*CHC → *C2 + *H on NbSi2(10-12) (Si-terminated)
functional: harmonic transition-state theory on rev-vdW-DF2
remark: this method missed its lab check on barriers
log₁₀ of the forward rate constant k_f (s⁻¹) at 200 °C: -2.4
log₁₀ of the forward rate constant k_f (s⁻¹) at 300 °C: 0.4
log₁₀ of the forward rate constant k_f (s⁻¹) at 400 °C: 2.3
base-10 logarithm of the per-site reverse rate constant in s⁻¹ at 300 °C and unit coverages: 4.9

a-Al2O3 slab with 7.2 surface OH per nm², reaction O-H* + MoO2Cl2 → O-MoO2Cl* + HCl at a full inhibitor layer of butylphosphonic acid (bound by BuPO3H2 + OH* → PC4H10O3* + H2O; 5.4 per nm²), less one molecule per cell,, slab cell with a surface area of 1.11 nm²
functional: ωB97M-V//r²SCAN+rVV10
remark: not checked against measurements; one patch of a glass that a learned potential made; the reference layer relaxed to a lower form; the slab has a lower form
ΔE_r for forming the adsorbed products from the non-interacting reactants: -0.53 eV
ΔE_rxn (separated reactants → separated products): -0.97 eV

B2 AlY, crystal structure from r2SCAN
functional: PBEsol + Boltzmann transport with a constant mean free path
remark: the same calculation in r2SCAN missed its lab check
ordinary R_H (295 K, B → 0): -4.64 ×10⁻¹⁰ m³/C

porous organosilicate glass (SiCOH) with two methyl groups to three Si (modelled as Si27C18O45H54), reaction Si-O + HF → Si-F + H-O of one molecule with one Si-O bond, at one 1.64 Å bond picked for a low transition state, with the attacked Si bonded to 3 O and 1 C, and the leaving O to 2 Si at an angle of 128° to the bond
functional: r²SCAN+rVV10
remark: not checked against measurements; the glass is a bond-switching model
reactant complex energy with respect to the isolated molecule and the empty glass: -0.39 eV

wurtzite aluminum nitride, C_N-H_i complex, charge -1, spin 1/2, about Cs symmetry, nucleus: Al with 4 N at 1.90 to 1.93 Å and 1 H at 2.10 Å, 2.1 Å from the atom with the most spin, mean of 2 alike
functional: DFT-HSE06
remark: this charge is never the stable one; the isotropic part lacks core polarization
smallest-magnitude principal value of the ²⁷Al hyperfine tensor: -5.31 MHz
principal ²⁷Al hyperfine coupling of second-largest magnitude: -15.4 MHz
aluminum-27 A-tensor principal value with the largest magnitude: -15.5 MHz

CH3C(CH3)O* dissociation into CH3CCH3* and O* on the Si-terminated C49-TiSi2(021) surface (a < c < b)
functional: rev-vdW-DF2
remark: this method missed its lab check
apparent activation barrier, referenced to the gas-phase reactant: -0.98 eV

gas-to-solid reaction forming one MoSi2(s) from MoF5(g) and 13/2 SiH2Cl2(g), with 13/4 SiCl4(g), 5/4 SiF4(g) and 13/2 H2(g) as by-products
functional: rev-vdW-DF2
remark: this method missed its lab check, putting depositions too far uphill
reaction energy (electronic): -7.55 eV
free energy change of the reaction at 200 °C, 1 bar of each gas: -8.58 eV
free energy change of the reaction at 300 °C, 1 bar of each gas: -8.74 eV
free energy change of the reaction at 400 °C, 1 bar of each gas: -8.92 eV

the aqueous cleavage of the Si-C bond of Si(OH)F2-CH3 (a cluster model of a low-k organosilicate) by F⁻, 3 further explicit waters, etchant at 1 mol/L, associative path
functional: ωB97M-V/SMD//B3LYP-D4
remark: this method missed its lab check
free energy of the pre-reaction complex with respect to the isolated reactants at 25 °C: 21.3 kJ mol⁻¹
activation free energy from the separated reactants to the first transition state (Si–F bond formation) at 25 °C: 24.1 kJ mol⁻¹
G(adduct intermediate) − G(separated reactants) at 25 °C: 13.0 kJ mol⁻¹
Gibbs energy of the second transition state relative to the separated reactants (Si-O forms, Si-C breaks and H transfer, 25 °C): 151.5 kJ/mol
product-complex free energy at 25 °C, referenced to the free reactants: -89.8 kJ mol⁻¹

gaseous SiH2ClI⁻, doublet, anion of: chloroiodosilane
functional: ωB97X-D3(BJ)
zero-point energy E_ZP: 0.478 eV
lowest harmonic vibrational wavenumber: 119 cm^-1
highest vibrational frequency in the harmonic approximation: 2188 cm^-1

amorphous Ga-Zn oxide (Ga:Zn = 1:1), 12 non-hydroxyl O atoms (those within 4 Å of the defect) at interstitial H (charge -1; as a hydroxyl; nearest metals Ga at 2.5 Å, Ga at 2.5 Å, Zn at 2.5 Å, Zn at 2.6 Å and Zn at 2.8 Å)
functional: DFT-r2SCAN
remark: not checked against measurements; a learned potential made the glass; metals trap two of the electrons, and in HSE06 such forms are almost never as stable as charge +1; without the cell's charged background, about 0.2 eV higher per unit of positive charge
mean initial-state O 1s core-level shift (CLS) in binding energy vs. the same atoms without the defect: -0.13 eV

gaseous NbBr, name: niobium monobromide
functional: ωB97M-V//ωB97X-D3(BJ)
remark: a ground state's spin is unsure
Nb 4d weight in the excess-electron MO of the relaxed anion: 86 %
Br 4p weight in the excess-electron MO of the relaxed anion: 6 %
fraction of the excess-electron orbital not spanned by the occupied free-atom shells at the anion equilibrium geometry: 7 %
rms radius of the added electron's orbital at the anion equilibrium geometry: 1.6 angstrom

gas-phase reaction Si(nPr)4 → SiH(nPr)3 + propene
functional: PBE0-D3(BJ)
remark: not checked against measurements
ΔrH(298 K): 128.7 kJ mol⁻¹
reaction entropy ΔS_r (298 K, 1 bar): 187 J/(mol K)

Al2Ba3Ge2 (Immm, no. 71), r2SCAN-optimized geometry with lattice parameters a < b < c
functional: HSE06 + Boltzmann transport with a constant mean free path
remark: not checked against measurements
transverse Lorentz-force magnetoresistance Δρ/ρ (mean over three axes, B × MFP = 100 T nm): 0.98 %
transverse Lorentz-force magnetoresistance Δρ/ρ (mean over three axes, B × MFP = 1000 T nm): 43 %
longitudinal orbital MR (three-axis average, field × mean free path = 100 T nm): 0.30 %
longitudinal orbital MR (three-axis average, field × mean free path = 1000 T nm): 5.1 %

wurtzite AlN with Ge on 12.5% of the cation sites and compensating vacancies on 4.17% of the cation sites, stress-free, one quasi-random Al40Ge6N48 cell
functional: DFT-PBEsol
c-axis longitudinal speed of sound under open-circuit conditions: 9.89 km/s

vacuum-separated HfO2 (111) slab containing 5 cation planes and constructed from the non-centrosymmetric orthorhombic structure (space group Pca2_1), P ∥ c, 1 HF(ads) per face, 45 Å² cell
functional: r²SCAN+rVV10
remark: not checked against measurements
mean bond length of F bound to 1 cation (at the polarization's positive face): 1.99 Å
mean Bader charge of F bound to 1 cation (at the polarization's positive face): -0.75 e
⟨M–O⟩ bond length of 3-coordinated O at the positive polar (P⁺) termination: 2.14 angstrom
average Bader charge of 3-fold coordinated O on the positive polar surface: -1.32 e
⟨M–O⟩ bond length of 4-coordinated O at the positive polar (P⁺) termination: 2.17 angstrom
average Bader charge of 4-fold coordinated O on the positive polar surface: -1.34 e

amorphous InGaZnO_x (In/Ga/Zn molar ratio 4/1/1), In atom (with a share of the trapped electrons; neighbours O at 2.12, 2.17, 2.17, 2.33 and 2.47 Å; nearest metal In at 3.16 Å; 2.07 Å from the defect) at an O vacancy (charge 0; the missing O was bonded to 3 In and 1 Zn; nearest metals In at 1.7 Å, In at 2.1 Å, Zn at 2.3 Å, In at 2.4 Å and Zn at 3.3 Å)
functional: DFT-r2SCAN
remark: a learned potential made the glass; it may ionize in a larger cell
Δn_s in the atomic sphere relative to the same atom without the defect: 0.05

W (single atom) / pristine free-standing graphene
functional: rev-vdW-DF2 on r²SCAN+rVV10 geometries
remark: the same calculation in r2SCAN+rVV10 missed its lab check
E_b at the lowest-energy site, relative to the free atom (positive = bound): 0.68 eV
relative energy of the permeation transition state (reference: isolated atom): 4.34 eV

N + Mn system (two neutral atoms in free space), lowest state found, head-on (180° c.m. scattering), c.m. energies
functional: scalar-relativistic r²SCAN
remark: not checked against measurements
minimum approach distance at an energy of 1 eV: 1.233 angstrom
minimum approach distance at an energy of 3 eV: 1.175 angstrom
minimum approach distance at an energy of 10 eV: 1.057 angstrom
minimum approach distance at an energy of 30 eV: 0.899 angstrom
minimum approach distance at an energy of 100 eV: 0.708 angstrom
minimum approach distance at an energy of 300 eV: 0.538 angstrom

TaHgS2 (R-3m, no. 166), crystal structure from r2SCAN
functional: r²SCAN+SOC + Boltzmann transport with a constant mean free path
remark: not checked against measurements; without dispersion, so weakly bound layers or chains may lie too far apart; the lattice has imaginary phonons at 295 K in one or more functionals
transverse Lorentz-force magnetoresistance Δρ/ρ (mean over three axes, B × MFP = 100 T nm): 0.68 %
transverse Lorentz-force magnetoresistance Δρ/ρ (mean over three axes, B × MFP = 1000 T nm): 29 %
longitudinal orbital MR (three-axis average, field × mean free path = 100 T nm): 0.30 %
longitudinal orbital MR (three-axis average, field × mean free path = 1000 T nm): 14 %

the reaction Ir(cyclo[C(CH2)CHCHCHCH])(chd)* → Ir(chd)* + cyclo[C(CH2)CHCHCHCH]* on Ir(211), chd: 1,3-cyclohexadiene
functional: RPBE//rev-vdW-DF2
remark: a pose with a barely broken bond is lower; an earlier saddle may be higher
E_a from the adsorbed reactant: 0.10 eV

the gas-phase dissociation GeMe2(CF3)⁺ → GeMe(CF3) + CH3⁺
functional: ωB97M-V//ωB97X-D3(BJ)
remark: not checked against measurements
dissociation energy at 0 K: 4.53 eV

methylated a-SiO2 slab modeling SiOCH, bearing 2.8 Si-CH3 groups and 1.4 OH groups per nm², reaction O-H* + SiMe2(C2H4CF3)(NMe2) → O-SiMe2(C2H4CF3)* + HNMe2 (SiMe2(C2H4CF3)(NMe2) = (dimethylamino)dimethyl(3,3,3-trifluoropropyl)silane), slab cell with a surface area of 1.45 nm²
functional: r²SCAN+rVV10
remark: not checked against measurements; one patch of a glass that a learned potential made; the slab may have a lower form
ΔE_r for forming the adsorbed products from the non-interacting reactants: -1.58 eV
ΔE_rxn (separated reactants → separated products): -1.23 eV
energy of desorption of the volatile product: 0.36 eV

polar orthorhombic (Pca21) Hf0.5Zr0.5O2, (001) film, +1% biaxial strain, Hf16Zr16O64 SQS cell, homogeneous polarization switching via Pbcm with O crossing the cation planes
functional: r²SCAN+rVV10
remark: not checked against measurements
polarisation switching barrier: 151.5 meV per formula unit
½ΔP on switching, c-axis component: 68.5 μC/cm²

ZrSiO4 (I41/amd), P on Zr's site
functional: DFT-HSE06
remark: a charge may not be stable; the carriers may be the host's own; the host's gap may be too narrow; this method missed its lab check
transition level ε(-1/-2) measured from the VBM: 6.16 eV
transition level ε(-1/-2) measured down from the CBM: 0.29 eV
transition level ε(-2/-3) measured from the VBM: 6.22 eV
transition level ε(-2/-3) measured down from the CBM: 0.23 eV